DFT results

| Formula | System | Theory | Remark | Work function Φ of the uncoated substrate [eV] |
|---|---|---|---|---|
| bare Ag(111) surface | ordered monolayer of the thiol C11H22S (R-SH → RS* + ½ H2, R = undec-10-enyl), Γ = 3.97 molecules nm⁻², 2/cell | r2SCAN+rVV10 on rev-vdW-DF2 geometries | not checked against measurements | 4.55 |
| bare Ir(111) | ordered monolayer of the carboxylic acid C7H5F9O2 (R-COOH → RCOO* + ½ H2, R = 1H,1H,2H,2H-perfluorohexyl), 3.14 molecules per nm², 2 per cell | rev-vdW-DF2 | not checked against measurements | 5.79 |
| bare Pt(111) surface | ordered monolayer of the phosphonic acid C12H27O3P (R-PO(OH)2 → RPO3H* + ½ H2, R = dodecyl), Γ = 3.75 molecules nm⁻², 1/cell | optB88-vdW on rev-vdW-DF2 geometries | not checked against measurements; noisy by about 0.05 eV | 6.00 |
| bare Ta(110) surface | ordered monolayer of the alcohol C12H26O (R-OH → RO* + ½ H2, R = dodecyl), Γ = 5.21 molecules nm⁻², 2/cell | optB88-vdW on rev-vdW-DF2 geometries | not checked against measurements; noisy by about 0.05 eV | 4.99 |
| bare Ru(0001) | ordered monolayer of the thiol C6H5F9S (R-SH → RS* + ½ H2, R = 1H,1H,2H,2H-perfluorohexyl), 2.65 molecules per nm², 1 per cell | optB88-vdW on rev-vdW-DF2 geometries | not checked against measurements; noisy by about 0.05 eV | 5.33 |
| bare Al(111) surface | ordered monolayer of the phosphonic acid C10H6F17O3P (R-PO(OH)2 → RPO3* + H2, R = 1H,1H,2H,2H-perfluorodecyl), Γ = 2.9 molecules nm⁻², 1/cell | r2SCAN+rVV10 on rev-vdW-DF2 geometries | not checked against measurements | 4.13 |
| bare Cu(110) surface | ordered monolayer of the amine C6H7N (R-NH2 → RNH2*, R = phenyl), Γ = 3.72 molecules nm⁻², 1/cell | rev-vdW-DF2 | not checked against measurements | 4.74 |
| bare β-Mo2N(001) | ordered monolayer of the phosphonic acid C4H11O3P (R-PO(OH)2 → RPO3H* + ½ H2, R = butyl), 3.69 molecules per nm², 2 per cell | r2SCAN+rVV10 on rev-vdW-DF2 geometries | not checked against measurements; r2SCAN+rVV10's magnetism here may be an artefact | 3.80 |
| bare Ni(111) | ordered monolayer of the thiol C6HF5S (R-SH → RS* + ½ H2, R = pentafluorophenyl), 2.75 molecules per nm², 1 per cell | rev-vdW-DF2 | not checked against measurements | 5.36 |
| pristine NiAl(110) | ordered monolayer of the phosphonic acid C6H2F5O3P (R-PO(OH)2 → RPO3H* + ½ H2, R = pentafluorophenyl), Γ = 4.33 molecules nm⁻², 2/cell | optB88-vdW on rev-vdW-DF2 geometries | not checked against measurements; noisy by about 0.05 eV | 4.87 |
| pristine RuO2(110) | ordered monolayer of the amine C18H39N (R-NH2 → RNH2*, R = octadecyl), Γ = 3.4 molecules nm⁻², 2/cell | BEEF-vdW on rev-vdW-DF2 geometries | not checked against measurements; r2SCAN+rVV10's magnetism here may be an artefact | 5.79 |
| uncoated θ-TaN(0001) whose outermost layer is Ta | ordered monolayer of the carboxylic acid C13H26O2 (R-COOH → RCOO* + ½ H2, R = dodecyl), Γ = 3.84 molecules nm⁻², 2/cell | r2SCAN+rVV10 on rev-vdW-DF2 geometries | not checked against measurements | 5.24 |
| bare Re(0001) | ordered monolayer of the amine C18H39N (R-NH2 → RNH2*, R = octadecyl), 3.81 molecules per nm², 1 per cell | optB88-vdW on rev-vdW-DF2 geometries | not checked against measurements; noisy by about 0.05 eV | 5.26 |
| bare Au(111) surface | ordered monolayer of the phosphonic acid C12H24F3O3P (R-PO(OH)2 → RPO3H* + ½ H2, R = 12,12,12-trifluorododecyl), Γ = 3.92 molecules nm⁻², 2/cell | optB88-vdW on rev-vdW-DF2 geometries | not checked against measurements; noisy by about 0.05 eV; without the herringbone reconstruction | 5.51 |